First-principles data

rev-vdW-DF2//r2SCAN+rVV10 predicts that the reaction Ru(EtCp)2 → C14H17Ru* + H* (by C-H scission; Ru(EtCp)2 = bis(ethylcyclopentadienyl)ruthenium) at a full inhibitor layer of butanal (bound by butanal → C4H7O* + ½ H2; 6.1 per nm²), less one molecule per cell, on bare Co(0001) (1.47 nm² cell) (remark: not checked against measurements; the reference layer relaxed to a lower form) has a TS energy relative to separated reactants of 1.19 eV, an activation energy E_a referenced to the adsorbed state of 1.60 eV, a ΔE‡ shift of the TS level by the inhibitor (inhibited − uninhibited, best site on each) of 1.57 eV and a final-state energy with products adsorbed, relative to reactants at infinite separation of 0.96 eV.

r2SCAN gives Li1 O3 Ta1 (space group R3c) (LiNbO3 structure, under uniaxial tensile stress along [10-1-1]) a true stress at 1% elongation of 2.40 GPa, a true stress at 2.5% elongation of 5.44 GPa, a true stress at 5% elongation of 8.88 GPa, a true stress at 6.2% elongation of 9.90 GPa, a true stress at 7.5% elongation of 10.5 GPa and a true stress at 8.8% elongation of 10.6 GPa.